compound	space group	case	functional	remark	result	experiment
Hf1 O6 Sr2 Ti1	P4/mmm	under uniaxial strain of -1% in the [100] direction	GGA-PBEsol	doubtful	hole mass (harmonic mean over directions) 1.199 m_e	-
Hf2 S8 Si1 Zr1	Cm	-	GGA-PBE	-	hole mass (harmonic mean over directions) 1.427 m_e	-
24R-SiC	-	at 4 gigapascals	r²SCAN	-	hole mass (harmonic mean over directions) 0.598 m_e	SiC (phase not stated) at ambient pressure: hole mass 1 m_e
Ge3 Si7	Cm	(100) biaxial strain, ε = -1%	GFN1-xTB (tight binding)	-	hole mass (harmonic mean over directions) 0.234 m_e; energy relative to the unstrained cell 2.247 meV/atom; mean in-plane stress, positive in tension -1.608 GPa	-
hexagonal diamond Si	P63/mmc	-	LDA	-	hole mass (harmonic mean over directions) 0.268 m_e	Si (Fd-3m): hole mass 0.55 m_e
Cd5 Pb1 S2 Se4	Cm	under uniaxial strain of +0.75% in the [010] direction	GLLB-SC	doubtful	hole mass (harmonic mean over directions) 1.054 m_e	-
half-Heusler LiCdP	F-43m	-	r²SCAN+rVV10	-	hole mass (harmonic mean over directions) 0.202 m_e	-
Mo1 O6 W1	P2$_{1}$	under uniaxial strain of +2.25% in the [100] direction	r²SCAN	doubtful: the cells may differ in a second way, such as a distortion that only some of them made, so their differences needn't come from the stated change	hole mass (harmonic mean over directions) 1.748 m_e; energy relative to the unstrained cell 1.058 meV/atom	-